Relaxed structures from a DFT study of the reaction (O)2Sn(NMe2)2* + H2O → (O)2Sn(NMe2)(OH)* + HNMe2 (co-reactant's ligand exchange; following O-H* + Sn(NMe2)4 → O-Sn(NMe2)3* + HNMe2 and then O-H* + O-Sn(NMe2)3* → (O)2Sn(NMe2)2* + HNMe2; the grafted Sn is bonded to two O of the surface) on amorphous SiO2 with 4.1 OH per nm²

They can include metastable forms, forms that only their symmetry keeps from distorting, and reference structures, such as a clean host or a free molecule. Many lattices were held, and may come from another functional. Learned potentials proposed many of the starting structures, and made any amorphous part.

A slab (4 C, 22 H, 2 N, 60 O, 29 Si and 1 Sn atoms), relaxed in r2SCAN+rVV10 with the first 34 atoms held:
118
Lattice="12.0481 0 0 -0.1842 12.0409 0 0 0 27.5" pbc="T T F"
H 6.495 8.504 6
H 1.397 2.37 6.221
H 5.891 4.253 6.189
H 11.44 11.547 6.236
O 0.269 11.59 6.618
O 0.771 2.226 6.933
O 8.161 3.645 7.092
H 10.634 4.226 7.212
Si 6.606 3.958 7.436
Si 6.571 8.685 7.449
Si 0.771 0.764 7.654
O 7.192 10.182 7.744
H 2.94 4.14 7.884
Si 9.444 3.98 8.027
O 5.941 2.668 8.148
O 7.549 7.546 8.092
O 5.076 8.57 8.086
O 2.237 0.405 8.21
O 6.488 5.182 8.481
O 9.145 0.083 8.704
O 11.695 0.874 8.784
O 9.067 5.368 8.81
O 3.884 10.753 8.875
O 9.703 2.679 8.951
Si 7.654 6.183 8.968
Si 7.948 10.878 9
Si 3.326 0.06 9.346
Si 10.2 1.178 9.301
Si 4.285 9.267 9.312
O 8.806 9.659 9.647
O 2.968 8.441 9.835
O 6.863 11.426 10.101
O 5.329 9.28 10.562
O 2.308 11.819 10.685
Si 3.006 4.297 9.331
O 2.999 5.893 9.463
O 4.472 1.164 9.661
Si 5.36 2.519 9.666
O 4.377 3.749 9.989
O 1.798 3.595 10.156
O 7.325 6.426 10.536
Si 2.848 7.022 10.578
O 6.529 2.633 10.799
O 10.347 1.094 10.902
Si 9.204 9.481 11.215
O 1.41 6.795 11.297
O 10.686 10.018 11.492
O 11.732 3.27 11.57
O 4.139 7.026 11.577
Si 1.301 3.316 11.678
O 9.009 7.968 11.719
Si 7.109 11.49 11.704
O 9.043 3.183 11.776
Si 10.45 2.356 11.924
Si 4.964 8.4 11.911
O 7.958 0.866 12.03
Si 7.608 2.439 11.995
Si 7.664 7.089 11.963
Si 2.021 0.293 12.142
O 8.184 10.365 12.108
O 1.97 1.926 12.22
O 0.339 11.81 12.373
O 6.411 7.996 12.497
O 1.701 4.577 12.65
O 5.87 11.316 12.729
Si 1.186 6.125 12.766
O 3.969 9.257 12.847
Si 11.443 10.587 12.802
O 7.954 6.042 13.156
O 0.271 9.327 13.309
O 2.782 11.635 13.264
O 10.699 1.816 13.414
O 11.724 6.147 13.374
O 7.108 2.76 13.504
O 1.974 7.18 13.736
O 10.395 11.213 13.893
Si 3.376 10.283 13.951
Si 1.181 8.479 14.354
Si 5.957 11.266 14.38
Si 10.302 0.678 14.497
H 8.021 10.405 14.499
Si 8.265 6.41 14.718
O 8.724 0.927 14.791
Si 7.371 1.834 14.837
O 9.718 7.158 14.777
Si 11.237 6.611 14.876
O 2.287 9.52 14.883
O 7.141 10.258 14.869
O 4.58 10.663 14.942
O 6.209 0.723 14.953
H 7.049 8.277 15.151
O 7.146 7.344 15.402
O 0.139 7.834 15.415
O 8.383 5.035 15.573
O 11.148 0.839 15.849
H 7.423 3.733 15.886
O 11.34 5.384 15.917
O 7.312 2.788 16.135
H 10.856 1.627 16.39
Sn 9.807 4.742 16.964
H 0.383 3.512 17.403
N 10.416 2.868 17.526
H 9.044 7.906 17.639
H 10.756 7.475 17.884
H 8.517 2.113 18.053
C 11.772 2.995 18.104
H 0.122 1.987 18.262
C 9.75 7.382 18.301
H 7.286 6.296 18.41
C 9.521 2.181 18.471
N 9.409 5.976 18.522
H 9.902 1.164 18.623
H 11.775 3.523 19.067
C 8.052 5.839 19.053
H 7.798 4.784 19.196
H 9.745 7.895 19.271
H 9.483 2.677 19.452
H 8.004 6.328 20.034

A slab (4 C, 24 H, 2 N, 61 O, 29 Si and 1 Sn atoms), relaxed in r2SCAN+rVV10 with the first 34 atoms held:
121
Lattice="12.0481 0 0 -0.1842 12.0409 0 0 0 27.5" pbc="T T F"
H 6.495 8.504 6
H 1.397 2.37 6.221
H 5.891 4.253 6.189
H 11.44 11.547 6.236
O 0.269 11.59 6.618
O 0.771 2.226 6.933
O 8.161 3.645 7.092
H 10.634 4.226 7.212
Si 6.606 3.958 7.436
Si 6.571 8.685 7.449
Si 0.771 0.764 7.654
O 7.192 10.182 7.744
H 2.94 4.14 7.884
Si 9.444 3.98 8.027
O 5.941 2.668 8.148
O 7.549 7.546 8.092
O 5.076 8.57 8.086
O 2.237 0.405 8.21
O 6.488 5.182 8.481
O 9.145 0.083 8.704
O 11.695 0.874 8.784
O 9.067 5.368 8.81
O 3.884 10.753 8.875
O 9.703 2.679 8.951
Si 7.654 6.183 8.968
Si 7.948 10.878 9
Si 3.326 0.06 9.346
Si 10.2 1.178 9.301
Si 4.285 9.267 9.312
O 8.806 9.659 9.647
O 2.968 8.441 9.835
O 6.863 11.426 10.101
O 5.329 9.28 10.562
O 2.308 11.819 10.685
Si 3.017 4.317 9.334
O 3.026 5.911 9.475
O 4.47 1.165 9.659
Si 5.362 2.516 9.666
O 4.379 3.747 9.99
O 1.8 3.658 10.185
O 7.316 6.462 10.517
Si 2.855 7.031 10.599
O 6.529 2.621 10.799
O 10.344 1.09 10.897
Si 9.195 9.481 11.213
O 1.424 6.779 11.329
O 10.68 10.031 11.436
O 11.725 3.278 11.565
O 4.136 7.046 11.607
O 9.046 3.185 11.742
Si 1.291 3.343 11.689
O 9.022 7.97 11.74
Si 7.105 11.503 11.706
Si 10.445 2.356 11.911
Si 4.994 8.404 11.931
Si 7.616 2.446 11.992
Si 7.698 7.056 11.962
Si 2.011 0.318 12.128
O 7.97 0.871 12.054
O 8.16 10.353 12.104
O 1.978 1.957 12.219
O 0.307 11.887 12.329
O 6.426 7.925 12.533
O 1.631 4.582 12.729
Si 11.441 10.629 12.73
O 5.859 11.358 12.724
Si 1.151 6.157 12.812
O 4.029 9.277 12.888
O 8.049 5.878 13
O 0.363 9.416 13.178
O 2.761 11.652 13.248
O 10.706 1.788 13.382
O 11.695 6.191 13.428
O 7.132 2.811 13.495
O 1.927 7.22 13.785
O 10.341 11.195 13.801
Si 3.394 10.328 13.956
Si 1.152 8.574 14.318
H 7.933 10.256 14.319
Si 5.97 11.341 14.382
Si 10.312 0.645 14.466
Si 8.593 5.693 14.519
H 0.418 3.689 14.689
Si 7.421 1.921 14.849
O 9.368 4.307 14.822
O 9.624 6.928 14.846
O 6.252 0.808 14.932
O 8.789 1.031 14.885
O 2.292 9.565 14.876
O 7.153 10.362 14.877
O 4.571 10.778 14.947
Si 11.235 6.696 14.95
H 0.055 2.253 15.295
O -0.013 8.073 15.321
H 6.611 6.366 15.38
O 0.152 3.217 15.489
O 7.298 5.709 15.527
O 11.309 0.757 15.711
H 7.138 3.813 15.999
O 11.63 5.645 16.089
O 7.336 2.873 16.154
H 11.011 1.398 16.552
Sn 10.377 4.178 16.581
N 10.712 2.345 17.568
H 8.945 7.228 17.669
H 8.706 1.714 17.786
H 0.697 2.893 17.829
H 10.678 6.911 17.92
N 9.458 5.196 18.091
H 7.349 5.441 18.153
C 9.674 6.628 18.235
C 9.618 1.793 18.376
C 11.913 2.498 18.413
H 7.906 3.785 18.394
C 8.146 4.826 18.599
H 9.913 0.788 18.701
H 0.152 1.512 18.795
H 9.423 2.397 19.269
H 11.721 3.159 19.268
H 9.567 6.896 19.296
H 8.112 4.98 19.688

A slab (4 C, 24 H, 2 N, 61 O, 29 Si and 1 Sn atoms), relaxed in r2SCAN+rVV10 with the first 34 atoms held:
121
Lattice="12.0481 0 0 -0.1842 12.0409 0 0 0 27.5" pbc="T T F"
H 6.495 8.504 6
H 1.397 2.37 6.221
H 5.891 4.253 6.189
H 11.44 11.547 6.236
O 0.269 11.59 6.618
O 0.771 2.226 6.933
O 8.161 3.645 7.092
H 10.634 4.226 7.212
Si 6.606 3.958 7.436
Si 6.571 8.685 7.449
Si 0.771 0.764 7.654
O 7.192 10.182 7.744
H 2.94 4.14 7.884
Si 9.444 3.98 8.027
O 5.941 2.668 8.148
O 7.549 7.546 8.092
O 5.076 8.57 8.086
O 2.237 0.405 8.21
O 6.488 5.182 8.481
O 9.145 0.083 8.704
O 11.695 0.874 8.784
O 9.067 5.368 8.81
O 3.884 10.753 8.875
O 9.703 2.679 8.951
Si 7.654 6.183 8.968
Si 7.948 10.878 9
Si 3.326 0.06 9.346
Si 10.2 1.178 9.301
Si 4.285 9.267 9.312
O 8.806 9.659 9.647
O 2.968 8.441 9.835
O 6.863 11.426 10.101
O 5.329 9.28 10.562
O 2.308 11.819 10.685
Si 3.014 4.3 9.329
O 3.033 5.897 9.448
O 4.474 1.16 9.66
Si 5.36 2.515 9.661
O 4.379 3.743 9.992
O 1.8 3.615 10.16
O 7.334 6.409 10.545
Si 2.858 7.018 10.567
O 6.546 2.626 10.77
O 10.349 1.093 10.904
Si 9.193 9.473 11.218
O 1.414 6.784 11.264
O 10.673 10.016 11.496
O 11.735 3.266 11.562
O 4.138 7.027 11.578
Si 1.302 3.324 11.678
O 9.002 7.959 11.724
Si 7.107 11.492 11.702
O 9.052 3.183 11.771
Si 10.458 2.355 11.926
Si 4.964 8.399 11.911
O 7.968 0.865 12.026
Si 7.617 2.438 11.967
Si 7.662 7.073 11.98
Si 2.011 0.296 12.137
O 8.168 10.356 12.11
O 1.973 1.931 12.214
O 0.323 11.826 12.36
O 6.41 7.992 12.496
O 1.681 4.587 12.655
Si 1.167 6.139 12.738
O 5.861 11.341 12.724
Si 11.431 10.601 12.798
O 3.979 9.263 12.851
O 7.935 6.048 13.203
O 11.694 6.207 13.3
O 0.271 9.356 13.315
O 2.762 11.628 13.264
O 10.709 1.824 13.423
O 7.085 2.775 13.459
O 1.962 7.188 13.709
O 10.371 11.23 13.879
Si 3.368 10.282 13.952
Si 1.17 8.478 14.346
Si 5.941 11.294 14.373
Si 10.28 0.689 14.495
H 8.005 10.422 14.461
O 9.704 7.228 14.743
O 8.706 0.97 14.779
Si 7.347 1.865 14.796
Si 8.254 6.478 14.756
Si 11.206 6.619 14.822
O 6.189 0.755 14.946
O 2.29 9.505 14.885
O 7.136 10.301 14.867
O 4.569 10.686 14.94
H 7.041 8.368 15.125
O 7.13 7.44 15.398
O 0.126 7.824 15.393
O 8.361 5.176 15.726
H 7.511 3.8 15.814
O 11.271 5.352 15.789
O 11.113 0.783 15.865
O 7.27 2.867 16.055
H 10.858 1.509 16.468
H 11.589 3.287 16.865
Sn 9.818 4.89 17.12
O 10.744 3.129 17.311
H 10.099 8.197 17.43
H 6.717 5.292 17.735
H 7.833 3.203 17.816
H 8.49 7.556 17.815
H 0.064 6.944 18.163
C 9.514 7.653 18.188
N 8.211 3.956 18.401
N 10.077 6.346 18.532
C 7.121 4.915 18.675
C 11.477 6.482 18.934
H 9.487 8.276 19.092
H 6.325 4.428 19.246
H 11.9 5.505 19.188
H 7.528 5.745 19.255
H 9.519 2.652 19.407
C 8.77 3.404 19.649
H 11.528 7.112 19.831
H 9.237 4.216 20.21
H 7.973 2.959 20.254

A slab (4 C, 24 H, 2 N, 61 O, 29 Si and 1 Sn atoms), relaxed in r2SCAN+rVV10 with the first 34 atoms held:
121
Lattice="12.0481 0 0 -0.1842 12.0409 0 0 0 27.5" pbc="T T F"
H 6.495 8.504 6
H 1.397 2.37 6.221
H 5.891 4.253 6.189
H 11.44 11.547 6.236
O 0.269 11.59 6.618
O 0.771 2.226 6.933
O 8.161 3.645 7.092
H 10.634 4.226 7.212
Si 6.606 3.958 7.436
Si 6.571 8.685 7.449
Si 0.771 0.764 7.654
O 7.192 10.182 7.744
H 2.94 4.14 7.884
Si 9.444 3.98 8.027
O 5.941 2.668 8.148
O 7.549 7.546 8.092
O 5.076 8.57 8.086
O 2.237 0.405 8.21
O 6.488 5.182 8.481
O 9.145 0.083 8.704
O 11.695 0.874 8.784
O 9.067 5.368 8.81
O 3.884 10.753 8.875
O 9.703 2.679 8.951
Si 7.654 6.183 8.968
Si 7.948 10.878 9
Si 3.326 0.06 9.346
Si 10.2 1.178 9.301
Si 4.285 9.267 9.312
O 8.806 9.659 9.647
O 2.968 8.441 9.835
O 6.863 11.426 10.101
O 5.329 9.28 10.562
O 2.308 11.819 10.685
Si 3.011 4.301 9.329
O 3.008 5.897 9.461
O 4.47 1.164 9.659
Si 5.357 2.518 9.661
O 4.381 3.751 9.989
O 1.804 3.598 10.153
O 7.331 6.414 10.542
Si 2.846 7.022 10.578
O 6.537 2.623 10.779
O 10.354 1.1 10.901
Si 9.195 9.477 11.22
O 1.405 6.79 11.288
O 10.669 10.027 11.51
O 11.736 3.285 11.552
O 4.133 7.03 11.581
O 9.045 3.195 11.747
Si 1.305 3.324 11.674
O 9.005 7.962 11.72
Si 7.109 11.495 11.702
Si 10.456 2.374 11.907
Si 4.966 8.399 11.912
O 7.975 0.866 12.026
Si 7.619 2.439 11.966
Si 7.666 7.075 11.974
Si 2.014 0.296 12.139
O 8.165 10.356 12.111
O 1.967 1.93 12.215
O 0.331 11.819 12.372
O 6.411 7.986 12.496
O 1.708 4.583 12.646
O 5.866 11.349 12.729
Si 1.182 6.129 12.763
Si 11.429 10.605 12.816
O 3.985 9.267 12.853
O 7.952 6.039 13.182
O 0.255 9.349 13.334
O 2.775 11.636 13.262
O 10.694 1.848 13.4
O 11.728 6.145 13.378
O 7.104 2.772 13.466
O 1.974 7.197 13.717
O 10.38 11.25 13.901
Si 3.375 10.289 13.952
Si 1.175 8.482 14.356
Si 5.951 11.291 14.378
Si 10.306 0.723 14.495
H 8.015 10.42 14.467
Si 8.287 6.442 14.736
O 9.729 7.204 14.737
O 8.731 0.991 14.813
Si 7.36 1.864 14.806
Si 11.23 6.604 14.883
O 2.291 9.52 14.883
O 7.144 10.294 14.865
O 4.577 10.689 14.943
O 6.209 0.75 14.958
H 7.058 8.309 15.144
O 7.163 7.382 15.408
O 0.15 7.822 15.418
O 8.42 5.107 15.656
O 11.182 0.9 15.826
H 7.541 3.809 15.76
O 11.274 5.386 15.917
O 7.255 2.894 16.05
H 10.972 1.741 16.323
Sn 9.782 4.82 17.133
H 9.63 7.94 17.187
H 0.453 3.845 17.407
N 10.584 2.959 17.532
H 7.339 3.573 17.677
H 8.863 1.814 17.964
H 0.434 2.168 17.971
C 11.962 3.131 18.031
C 10.052 7.641 18.149
H 11.146 7.736 18.093
O 7.859 4.139 18.29
H 10.401 1.095 18.443
C 9.841 2.035 18.394
H 7.405 4.99 18.378
N 9.593 6.306 18.52
H 9.691 8.354 18.902
H -0.054 3.466 19.079
H 9.703 2.406 19.419
C 10.06 5.935 19.852
H 11.157 5.977 19.963
H 9.725 4.926 20.11
H 9.633 6.625 20.591

A slab (4 C, 24 H, 2 N, 61 O, 29 Si and 1 Sn atoms), relaxed in r2SCAN+rVV10 with the first 34 atoms held:
121
Lattice="12.0481 0 0 -0.1842 12.0409 0 0 0 27.5" pbc="T T F"
H 6.495 8.504 6
H 1.397 2.37 6.221
H 5.891 4.253 6.189
H 11.44 11.547 6.236
O 0.269 11.59 6.618
O 0.771 2.226 6.933
O 8.161 3.645 7.092
H 10.634 4.226 7.212
Si 6.606 3.958 7.436
Si 6.571 8.685 7.449
Si 0.771 0.764 7.654
O 7.192 10.182 7.744
H 2.94 4.14 7.884
Si 9.444 3.98 8.027
O 5.941 2.668 8.148
O 7.549 7.546 8.092
O 5.076 8.57 8.086
O 2.237 0.405 8.21
O 6.488 5.182 8.481
O 9.145 0.083 8.704
O 11.695 0.874 8.784
O 9.067 5.368 8.81
O 3.884 10.753 8.875
O 9.703 2.679 8.951
Si 7.654 6.183 8.968
Si 7.948 10.878 9
Si 3.326 0.06 9.346
Si 10.2 1.178 9.301
Si 4.285 9.267 9.312
O 8.806 9.659 9.647
O 2.968 8.441 9.835
O 6.863 11.426 10.101
O 5.329 9.28 10.562
O 2.308 11.819 10.685
Si 3.011 4.3 9.329
O 3.008 5.896 9.461
O 4.47 1.164 9.659
Si 5.357 2.518 9.66
O 4.381 3.751 9.989
O 1.804 3.596 10.151
O 7.335 6.412 10.544
Si 2.845 7.022 10.577
O 6.539 2.625 10.774
O 10.356 1.1 10.901
Si 9.195 9.478 11.22
O 1.403 6.788 11.286
O 10.669 10.027 11.514
O 11.738 3.286 11.552
O 4.132 7.03 11.581
O 9.048 3.196 11.746
Si 1.307 3.322 11.672
O 9.007 7.963 11.719
Si 7.11 11.496 11.702
Si 10.458 2.374 11.907
Si 4.966 8.398 11.912
O 7.978 0.867 12.019
Si 7.622 2.44 11.96
Si 7.668 7.076 11.976
Si 2.015 0.295 12.14
O 8.165 10.356 12.111
O 1.968 1.928 12.215
O 0.333 11.816 12.374
O 6.411 7.986 12.496
O 1.712 4.581 12.644
O 5.868 11.355 12.732
Si 1.184 6.126 12.761
Si 11.43 10.603 12.82
O 3.988 9.268 12.854
O 7.955 6.05 13.193
O 0.253 9.344 13.338
O 2.776 11.636 13.262
O 10.697 1.848 13.401
O 11.73 6.137 13.378
O 7.103 2.771 13.459
O 1.977 7.195 13.712
O 10.387 11.251 13.908
Si 3.377 10.289 13.952
Si 1.179 8.478 14.356
Si 5.95 11.298 14.381
Si 10.309 0.724 14.497
H 8.02 10.44 14.493
Si 8.292 6.457 14.747
O 9.736 7.214 14.746
O 8.728 0.981 14.799
Si 7.364 1.864 14.796
Si 11.231 6.597 14.883
O 2.293 9.517 14.881
O 7.142 10.302 14.873
O 4.576 10.693 14.944
O 6.207 0.758 14.961
H 7.069 8.329 15.156
O 7.168 7.4 15.418
O 0.158 7.81 15.418
H 7.575 3.818 15.742
O 8.419 5.125 15.671
O 11.171 0.91 15.834
O 11.263 5.379 15.918
O 7.282 2.902 16.033
H 10.953 1.746 16.336
Sn 9.796 4.838 17.161
H 10.709 7.765 17.355
H 0.429 3.808 17.48
N 10.541 2.956 17.55
H 7.377 3.526 17.614
H 8.798 1.824 17.928
H 0.356 2.142 18.076
C 11.903 3.116 18.099
H 9.135 8.12 18.104
H 7.182 4.934 18.24
O 7.769 4.167 18.257
C 10.11 7.632 18.256
C 9.761 2.042 18.392
H 10.311 1.098 18.464
N 10.001 6.225 18.615
H 11.903 3.479 19.137
H 10.628 8.163 19.066
H 9.591 2.419 19.409
C 9.335 6.039 19.89
H 8.308 6.446 19.916
H 9.286 4.983 20.163
H 9.904 6.562 20.67

A slab (4 C, 24 H, 2 N, 61 O, 29 Si and 1 Sn atoms), relaxed in r2SCAN+rVV10 with the first 34 atoms held:
121
Lattice="12.0481 0 0 -0.1842 12.0409 0 0 0 27.5" pbc="T T F"
H 6.495 8.504 6
H 1.397 2.37 6.221
H 5.891 4.253 6.189
H 11.44 11.547 6.236
O 0.269 11.59 6.618
O 0.771 2.226 6.933
O 8.161 3.645 7.092
H 10.634 4.226 7.212
Si 6.606 3.958 7.436
Si 6.571 8.685 7.449
Si 0.771 0.764 7.654
O 7.192 10.182 7.744
H 2.94 4.14 7.884
Si 9.444 3.98 8.027
O 5.941 2.668 8.148
O 7.549 7.546 8.092
O 5.076 8.57 8.086
O 2.237 0.405 8.21
O 6.488 5.182 8.481
O 9.145 0.083 8.704
O 11.695 0.874 8.784
O 9.067 5.368 8.81
O 3.884 10.753 8.875
O 9.703 2.679 8.951
Si 7.654 6.183 8.968
Si 7.948 10.878 9
Si 3.326 0.06 9.346
Si 10.2 1.178 9.301
Si 4.285 9.267 9.312
O 8.806 9.659 9.647
O 2.968 8.441 9.835
O 6.863 11.426 10.101
O 5.329 9.28 10.562
O 2.308 11.819 10.685
Si 3.013 4.3 9.329
O 3.016 5.896 9.457
O 4.471 1.163 9.659
Si 5.357 2.517 9.66
O 4.382 3.749 9.99
O 1.805 3.599 10.152
O 7.334 6.411 10.543
Si 2.849 7.02 10.574
O 6.539 2.62 10.775
O 10.353 1.099 10.901
Si 9.193 9.476 11.221
O 1.406 6.787 11.276
O 11.737 3.284 11.547
O 10.666 10.026 11.515
O 4.134 7.029 11.58
O 9.045 3.195 11.745
Si 1.305 3.322 11.672
O 9.005 7.961 11.721
Si 7.108 11.496 11.702
Si 10.456 2.375 11.905
Si 4.966 8.398 11.912
O 7.975 0.866 12.028
Si 7.62 2.439 11.963
Si 7.666 7.073 11.977
Si 2.012 0.293 12.14
O 8.163 10.356 12.111
O 1.965 1.927 12.215
O 0.329 11.816 12.374
O 6.411 7.986 12.495
O 1.705 4.582 12.644
O 5.863 11.353 12.727
Si 1.179 6.129 12.752
Si 11.424 10.605 12.822
O 3.986 9.266 12.854
O 7.95 6.043 13.191
O 0.243 9.349 13.349
O 2.77 11.631 13.263
O 10.694 1.851 13.399
O 11.719 6.153 13.351
O 7.101 2.776 13.461
O 1.969 7.195 13.708
O 10.374 11.256 13.903
Si 3.372 10.285 13.954
Si 1.17 8.474 14.36
Si 5.947 11.296 14.376
Si 10.305 0.729 14.495
H 8.011 10.423 14.453
Si 8.28 6.454 14.746
O 9.728 7.208 14.743
O 8.732 1.005 14.819
Si 7.356 1.872 14.801
Si 11.224 6.59 14.862
O 2.288 9.512 14.883
O 7.144 10.305 14.865
O 4.573 10.693 14.942
O 6.207 0.756 14.956
H 7.066 8.334 15.139
O 7.159 7.405 15.403
O 0.149 7.797 15.416
O 8.408 5.121 15.673
O 11.184 0.902 15.825
H 7.525 3.827 15.754
O 11.256 5.347 15.864
O 7.245 2.907 16.04
H 10.983 1.745 16.319
Sn 9.8 4.83 17.128
H 10.181 7.859 17.293
H 0.453 3.834 17.431
N 10.578 2.963 17.543
H 7.344 3.548 17.618
H 8.854 1.812 17.935
H 0.415 2.167 18.03
C 11.95 3.135 18.062
O 7.759 4.204 18.228
C 9.789 7.595 18.278
H 8.716 7.841 18.3
H 10.381 1.086 18.427
C 9.827 2.03 18.38
N 10.068 6.2 18.593
H 10.299 8.234 19.011
H 11.97 3.499 19.1
H 7.833 3.78 19.089
H 9.688 2.377 19.418
C 9.604 5.845 19.921
H 9.842 4.799 20.148
H 8.524 6.003 20.073
H 10.132 6.46 20.662

A slab (4 C, 24 H, 2 N, 61 O, 29 Si and 1 Sn atoms), relaxed in r2SCAN+rVV10 with the first 34 atoms held:
121
Lattice="12.0481 0 0 -0.1842 12.0409 0 0 0 27.5" pbc="T T F"
H 6.495 8.504 6
H 1.397 2.37 6.221
H 5.891 4.253 6.189
H 11.44 11.547 6.236
O 0.269 11.59 6.618
O 0.771 2.226 6.933
O 8.161 3.645 7.092
H 10.634 4.226 7.212
Si 6.606 3.958 7.436
Si 6.571 8.685 7.449
Si 0.771 0.764 7.654
O 7.192 10.182 7.744
H 2.94 4.14 7.884
Si 9.444 3.98 8.027
O 5.941 2.668 8.148
O 7.549 7.546 8.092
O 5.076 8.57 8.086
O 2.237 0.405 8.21
O 6.488 5.182 8.481
O 9.145 0.083 8.704
O 11.695 0.874 8.784
O 9.067 5.368 8.81
O 3.884 10.753 8.875
O 9.703 2.679 8.951
Si 7.654 6.183 8.968
Si 7.948 10.878 9
Si 3.326 0.06 9.346
Si 10.2 1.178 9.301
Si 4.285 9.267 9.312
O 8.806 9.659 9.647
O 2.968 8.441 9.835
O 6.863 11.426 10.101
O 5.329 9.28 10.562
O 2.308 11.819 10.685
Si 3.012 4.3 9.329
O 3.008 5.896 9.461
O 4.47 1.164 9.66
Si 5.357 2.518 9.66
O 4.381 3.751 9.99
O 1.805 3.595 10.151
O 7.334 6.411 10.544
Si 2.845 7.022 10.577
O 6.54 2.626 10.774
O 10.356 1.1 10.901
Si 9.195 9.477 11.22
O 1.404 6.789 11.286
O 10.671 10.022 11.513
O 11.739 3.285 11.553
O 4.132 7.03 11.581
O 9.049 3.196 11.747
Si 1.308 3.321 11.673
O 9.005 7.962 11.72
Si 7.11 11.496 11.702
Si 10.459 2.373 11.907
Si 4.965 8.398 11.912
O 7.977 0.868 12.018
Si 7.622 2.44 11.959
Si 7.666 7.076 11.977
Si 2.013 0.293 12.14
O 8.166 10.357 12.111
O 1.966 1.926 12.217
O 0.332 11.811 12.374
O 6.41 7.987 12.496
O 1.714 4.58 12.644
O 5.868 11.354 12.731
Si 1.185 6.125 12.76
Si 11.429 10.598 12.82
O 3.987 9.267 12.854
O 7.953 6.051 13.195
O 0.251 9.341 13.344
O 2.773 11.633 13.263
O 10.698 1.845 13.401
O 11.729 6.136 13.374
O 7.102 2.772 13.458
O 1.977 7.191 13.714
O 10.384 11.247 13.905
Si 3.374 10.287 13.954
Si 1.177 8.473 14.36
Si 5.948 11.298 14.38
Si 10.307 0.72 14.495
H 8.02 10.447 14.502
Si 8.289 6.461 14.748
O 9.737 7.212 14.747
O 8.726 0.978 14.796
Si 7.364 1.863 14.794
Si 11.23 6.589 14.88
O 2.292 9.513 14.884
O 7.14 10.303 14.873
O 4.574 10.693 14.943
O 6.204 0.759 14.959
H 7.071 8.338 15.153
O 7.169 7.409 15.417
O 0.159 7.799 15.421
H 7.567 3.819 15.741
O 8.41 5.131 15.676
O 11.167 0.9 15.834
O 11.258 5.362 15.904
O 7.282 2.901 16.033
H 10.937 1.733 16.34
Sn 9.794 4.818 17.151
H 10.682 7.745 17.366
N 10.519 2.929 17.541
H 0.415 3.756 17.454
H 7.369 3.529 17.622
H 8.767 1.814 17.923
H 0.326 2.099 18.074
C 11.884 3.079 18.084
H 7.183 4.945 18.227
H 9.14 8.072 18.189
O 7.762 4.172 18.259
C 10.125 7.588 18.29
C 9.732 2.024 18.385
H 10.274 1.074 18.458
N 10.041 6.175 18.624
H 11.891 3.457 19.117
H 10.672 8.111 19.086
H 9.568 2.403 19.402
C 9.43 5.951 19.919
H 8.405 6.351 20
H 9.396 4.887 20.163
H 10.03 6.454 20.689

A slab (4 C, 22 H, 2 N, 60 O, 29 Si and 1 Sn atoms), relaxed in r2SCAN+rVV10 with the first 34 atoms held:
118
Lattice="12.0481 0 0 -0.1842 12.0409 0 0 0 27.5" pbc="T T F"
H 6.495 8.504 6
H 1.397 2.37 6.221
H 5.891 4.253 6.189
H 11.44 11.547 6.236
O 0.269 11.59 6.618
O 0.771 2.226 6.933
O 8.161 3.645 7.092
H 10.634 4.226 7.212
Si 6.606 3.958 7.436
Si 6.571 8.685 7.449
Si 0.771 0.764 7.654
O 7.192 10.182 7.744
H 2.94 4.14 7.884
Si 9.444 3.98 8.027
O 5.941 2.668 8.148
O 7.549 7.546 8.092
O 5.076 8.57 8.086
O 2.237 0.405 8.21
O 6.488 5.182 8.481
O 9.145 0.083 8.704
O 11.695 0.874 8.784
O 9.067 5.368 8.81
O 3.884 10.753 8.875
O 9.703 2.679 8.951
Si 7.654 6.183 8.968
Si 7.948 10.878 9
Si 3.326 0.06 9.346
Si 10.2 1.178 9.301
Si 4.285 9.267 9.312
O 8.806 9.659 9.647
O 2.968 8.441 9.835
O 6.863 11.426 10.101
O 5.329 9.28 10.562
O 2.308 11.819 10.685
Si 3.011 4.3 9.335
O 2.994 5.895 9.488
O 4.472 1.165 9.66
Si 5.364 2.517 9.669
O 4.385 3.752 9.989
O 1.805 3.595 10.16
O 7.286 6.476 10.504
Si 2.84 7.03 10.597
O 6.531 2.62 10.809
O 10.346 1.096 10.9
Si 9.196 9.479 11.212
O 1.407 6.806 11.331
O 10.685 10.003 11.457
O 11.734 3.283 11.56
O 4.129 7.043 11.598
Si 1.302 3.322 11.68
O 9.01 7.966 11.73
Si 7.104 11.5 11.707
O 9.049 3.181 11.767
Si 10.459 2.36 11.921
Si 7.673 7.074 11.939
Si 4.98 8.403 11.926
Si 7.617 2.442 12.004
Si 2.006 0.297 12.135
O 7.968 0.866 12.065
O 8.16 10.351 12.103
O 1.968 1.93 12.222
O 0.317 11.829 12.342
O 6.414 7.936 12.535
O 1.706 4.58 12.658
O 5.858 11.354 12.73
Si 1.177 6.123 12.797
Si 11.43 10.597 12.762
O 4.021 9.267 12.894
O 8.013 5.882 12.962
O 0.291 9.361 13.273
O 2.756 11.628 13.255
O 10.731 1.804 13.397
O 11.726 6.111 13.431
O 7.127 2.794 13.514
O 1.946 7.188 13.776
O 10.328 11.202 13.806
Si 3.382 10.306 13.967
H 7.946 10.277 14.346
Si 1.151 8.509 14.353
Si 5.966 11.329 14.386
Si 10.35 0.656 14.475
Si 8.521 5.75 14.485
O 9.206 4.33 14.835
O 9.643 6.904 14.815
O 8.825 1.05 14.905
Si 7.446 1.904 14.86
Si 11.243 6.578 14.943
O 2.287 9.524 14.886
O 7.144 10.339 14.878
O 6.277 0.791 14.953
O 4.564 10.77 14.952
H 6.589 6.567 15.33
O 0.044 7.91 15.38
O 7.232 5.871 15.494
O 11.333 0.669 15.734
H 7.012 3.74 16.034
O 11.502 5.459 16.078
O 7.379 2.856 16.189
H 11.187 1.46 16.346
Sn 9.993 4.325 16.685
H 0.729 3.472 17.303
N 10.844 2.621 17.423
H 8.405 7.26 17.553
H 10.16 7.114 17.806
H 9.021 1.678 17.917
C 0.11 2.925 18.016
H 6.959 5.279 18.109
H 0.608 1.977 18.248
N 9.095 5.333 18.192
C 9.183 6.789 18.17
C 9.987 1.902 18.375
H 10.471 0.952 18.626
H 7.737 3.79 18.681
C 7.804 4.879 18.69
H 0.03 3.51 18.943
H 9.072 7.157 19.198
H 9.826 2.465 19.305
H 7.686 5.219 19.727
